## Cd2HgTe3 (space group Pmn21), (010) surface, 13.8 Å film
DFT-PBEsol results
CBM depth below vacuum: 4.13 eV

## GaAlSe3 (space group C2/m), sheet, 1 layer
vdW-DF-C09 results
remark: doubtful: it includes the strain energy of another functional's geometry
heat of formation: -0.59 eV atom⁻¹

## monoclinic Ba6Ag5Ga intermetallic (space group C2/m), neutral barium-site vacancy (VBa) (14-fold site), supercell of 24 atoms
r²SCAN+SOC results
remark: doubtful: the cell, or its vacuum, may be too small for this result
electronic density of states near the Fermi level (within about 0.4 eV): 0.717 states/eV per atom

## ScZrZn2 intermetallic, thin (010)-oriented layer, approximately 14 Å thick, {110} in cubic notation, with lithium replacing the outermost scandium
DFT-PBEsol results
average nearest-neighbor distance ⟨d_NN⟩: 2.786 Å
out-of-plane distance between the outermost atoms: 11.77 Å
substituent–host NN distance in the slab: 2.833 Å

## orthorhombic Sc5TiIn6 intermetallic (space group Immm), (001) surface, d_slab = 6.6 Å
DFT-PBEsol results
electron work function: 3.82 eV

## orthorhombic strontium magnesium silicide SrMgSi (space group Pnma), (100) surface, d_slab = 7.7 Å
HSE12s results
ionization potential: 3.54 eV

## orthorhombic Y3Sn7 intermetallic (space group Cmmm), (010) surface, d_slab = 13.1 Å
DFT-HSE06 results
remark: doubtful: it includes the strain energy of another functional's geometry
surface energy γ: 1.12 J m⁻²

## tetragonal YPd3Au4 intermetallic (space group I4/mmm)
MACE-MPA-0 (machine-learned potential) results
elastic modulus C44: 54.30 GPa
Voigt-Reuss-Hill Poisson ratio ν_VRH: 0.373
longitudinal wave speed c_L in a polycrystal: 3.469 km/s
transverse elastic wave velocity in the polycrystal: 1.560 km/s
Debye temperature from elastic constants: 200.5 K

## chalcopyrite AlLiTe2, (110) surface, d_slab = 20.2 Å
TASK results
ionization potential: 6.06 eV

## hexagonal iron aluminum silicide FeAl6Si2 (space group P-62m), (10-10) surface, d_slab = 5.8 Å
DFT-r2SCAN results
surface energy γ: 0.87 J m⁻²

## cubic barium tantalum niobium oxide Ba2TaNbO6 (space group Fm-3m)
r²SCAN+rVV10 results
computed energy band gap: 0.00 eV

## orthorhombic LaYPt4Ni6 intermetallic (space group Immm)
r²SCAN+rVV10 results
remark: doubtful: it includes the strain energy of another functional's geometry
heat of formation: -0.51 eV atom⁻¹

## platinum vanadium sulfide PtV2S6, tin on the vanadium site (Sn_V) in a sheet, 1-in-6 replacement
vdW-DF2 results
electronic density of states near the Fermi level (within about 0.4 eV): 0.309 states/eV per atom

## TiPt4S3Se7 (space group P3m1), neutral Se-on-Pt antisite (site 1 of 4), 45-atom cell
r²SCAN+D3(BJ) results
remark: doubtful: the average over energy may be far from the value at the Fermi level itself, and can even change the other way
electronic density of states near the Fermi level (within about 0.4 eV): 0.202 states/eV per atom

## hexagonal lanthanum chromium aluminum sulfide La3CrAlS7 (space group P6_3)
LC-ωPBE results
computed E_LUMO − E_HOMO: 4.050 eV
maximum local spin moment: 3.687 μ_B

## orthorhombic magnesium cadmium sulfide MgCd2S3 (space group Cmc2_1)
r²SCAN+D3(BJ) results
heat of formation: -1.14 eV atom⁻¹

## cubic Ti6CSb2 (space group Fm-3m)
DFT-r2SCAN results
average volume per atom: 16.1 Å3/atom

## In2Al2BAs5 (space group R3m), (11-20) surface, 8.0 Å film
DFT-r2SCAN results
CBM depth below vacuum: 3.97 eV

## Te4O9 (space group R-3), I substituting for Te (6-fold site), 1 in 8
r²SCAN+D3(BJ) results
ΔE_sub: 3.72 eV

## tetragonal La2AgCu intermetallic (space group P4/mmm), (110) surface, d_slab = 10.5 Å
HISS results
remark: doubtful: it includes the strain energy of another functional's geometry
surface energy γ: 0.82 J m⁻²

## AlV2C MAX phase, germanium on the carbon site (Ge_C), 1-in-8 replacement
DFT-PBEsol results
electronic density of states near the Fermi level (within about 0.4 eV): 0.607 states/eV per atom

## monoclinic TiHfSe3Te (space group P2_1/m)
HSE06+D3(BJ) results
remark: doubtful: the average over energy may be far from the value at the Fermi level itself, and can even change the other way
electronic density of states near the Fermi level (within about 0.4 eV): 0.203 states/eV per atom

## orthorhombic scandium indium aluminum nitride Sc3In2AlN6 (space group Amm2)
DFT-r2SCAN results
heat of formation: -1.20 eV atom⁻¹

## cubic cesium rubidium gallium fluoride Cs2RbGaF6 (space group Fm-3m), (110) surface, d_slab = 12.9 Å
PET-OMat-S (machine-learned potential) results
surface energy γ: 0.30 J m⁻²

## triclinic molybdenum vanadium sulfide MoV3S8 (space group P1), nitrogen on the sulfur site (N_S) (site 5 of 8), 1-in-16 replacement
HSE06+D3(BJ) results
net magnetic moment of the simulation cell (spin only): 3 μ_B
maximum local spin moment: 0.958 μ_B

## monoclinic ZnCd4S3Se2 (space group Cm), neutral cadmium-site vacancy (VCd) (site 2 of 4), 30-atom supercell, referenced to the pure elements
DFT-PBEsol results
defect formation energy: 3.36 eV

## orthorhombic SrHN (space group Cmcm), (010) surface, d_slab = 12.6 Å
DFT-r2SCAN results
CBM depth below vacuum: 1.17 eV

## monoclinic TeAsI (space group P2_1/m), 2D sheet, 1-layer slab
rMS-RPBEl results
computed lowest direct band-gap energy E_dir: 1.292 eV

## tetragonal Sc2SiO5 (space group I4_1/amd), neutral silicon-site vacancy (VSi), 32-atom supercell, referenced to the pure elements
DFT-PBEsol results
defect formation energy: 16.03 eV

## orthorhombic strontium tin oxide SrSnO3 (space group C222_1), chlorine on the oxygen site (ClO) (site 1 of 4), 1-in-24 replacement
DFT-r2SCAN results
ΔE_sub: 3.68 eV

## tetragonal IrZnGa4 intermetallic (space group I4/mcm), neutral gallium antisite on the iridium site (GaIr), supercell of 24 atoms
DFT-r2SCAN results
electronic density of states near the Fermi level (within about 0.4 eV): 0.356 states/eV per atom

## triclinic yttrium nickel bromide Y6NiBr10 (space group P-1)
DFT-PBEsol results
average volume per atom: 30.1 Å3/atom